Crystal & Space group & System & Functional & Remark & Result \\
\hline
Ga6AlAs7 & Imm2 & neutral Ga-on-As antisite (site 3 of 4), 28-atom cell, from the pure elements & r²SCAN & - & formation enthalpy 2.34 eV \\
(010) beta-RbSiH3 surface & - & 13.4 Å film & GGA-PBEsol & - & CBM depth below vacuum 1.77 eV \\
IrPt3 & Pm-3m & (111) surface, 13.5 Å film & r²SCAN & - & work function 5.70 eV \\
(101) Ti2Ni2Ga surface & No. 127 & 9.6 Å film & HSE & doubtful: it includes the strain energy of another functional's geometry & surface energy σ 2.11 J m-2 \\